{"compound": "aqueous [Ir(C2H4NO2)(H2O)4]²⁺ ion", "system": "octahedral, singlet, ligand bound by 1 amine N and 1 carboxyl O; ligand, in any protonation state: glycinate", "method": "B3LYP-D4/C-PCM with no outer waters", "length of the bond between Ir and the carboxyl O of the ligand [Å]": 2.013, "Ir-N(amino) bond length [Å]": 2.047, "shortest Ir–O(aqua) bond length [Å]": 2.066, "Ir–H2O bond length (max) [Å]": 2.115}